Simulation summary

We ran r²SCAN on an In atom (bonded to 6 O; 3.90 Å from the defect) at interstitial H (charge -1; as H on metal; nearest metals In at 1.7 Å, In at 2.5 Å, In at 3.1 Å, In at 3.3 Å and In at 3.4 Å) in amorphous indium zinc oxide with an atomic In:Zn ratio of 5:1 (remark: such values missed their lab check, which had only other elements; a learned potential made the glass; usually not the lowest form at this charge; includes a lasting rearrangement of the glass) and found that its C_Q (e²qQ/h) of ¹¹⁵In is -297 MHz and its ηQ is 0.61.

When an In atom (bonded to 6 O at 2.08 to 2.29 Å) in amorphous In-Ga oxide (In:Ga = 3:1) (defect-free, quenched sample 5) is calculated with LAK on r2SCAN geometries (remark: such values missed their lab check, which had only other elements; a learned potential made the glass), the C_Q (e²qQ/h) of ¹¹⁵In is 293 MHz.

When an In atom (bonded to 5 O; 3.60 Å from the defect) at interstitial H (charge -1; as H on metal; nearest metals Ga at 1.6 Å, In at 2.1 Å, In at 2.6 Å, In at 3.2 Å and In at 3.5 Å) in amorphous indium gallium oxide with an atomic In:Ga ratio of 2:1 is calculated with HSE06 on r2SCAN geometries (remark: such values missed their lab check, which had only other elements; a learned potential made the glass; usually not the lowest form at this charge), the C_Q (e²qQ/h) of ¹¹⁵In is 323 MHz.

When an In atom (bonded to 6 O; 3.69 Å from the defect) at an O vacancy with one H 3.1 Å away (charge -1; as H on metal; the missing O was bonded to 3 In; the metals nearest to the vacant site are In at 1.5 Å, In at 2.1 Å, In at 2.4 Å, Zn at 2.4 Å and In at 3.6 Å) in amorphous indium zinc oxide with an atomic In:Zn ratio of 2:1 is calculated with r²SCAN (remark: such values missed their lab check, which had only other elements; a learned potential made the glass; it may ionize in a larger cell; metals trap two of the electrons, and in HSE06 such forms are almost never as stable as charge +1; includes a lasting rearrangement of the glass), the C_Q (e²qQ/h) of ¹¹⁵In is 198 MHz and the ηQ is 0.60.

When an In atom (bonded to 5 O and 1 H; to 5 O without the defect; 1.93 Å from the defect) at interstitial H (charge -1; as H on metal; nearest metals In at 1.9 Å, In at 1.9 Å, Ga at 3.2 Å, Ga at 3.3 Å and Ga at 3.3 Å) in a-InGaZnO (In:Ga:Zn = 3:1:1) is calculated with HSE06 on r2SCAN geometries (remark: such values missed their lab check, which had only other elements; a learned potential made the glass; usually not the lowest form at this charge), the C_Q (e²qQ/h) of ¹¹⁵In is -169 MHz.

When an In atom (bonded to 6 O; 2.92 Å from the defect) at an O vacancy (charge +2; the missing O was bonded to 4 In; nearest metals In at 2.3 Å, In at 2.5 Å, In at 2.6 Å, In at 2.9 Å and In at 3.2 Å) in a-InGaZnO (In:Ga:Zn = 3:2:1) is calculated with HSE06 on r2SCAN geometries (remark: such values missed their lab check, which had only other elements; a learned potential made the glass), the C_Q (e²qQ/h) of ¹¹⁵In is 209 MHz.